DFT results

With r2SCAN+rVV10, we obtain for Na2LiTaSe4 [P-42m] an average electron effective mass of 2.00 m0.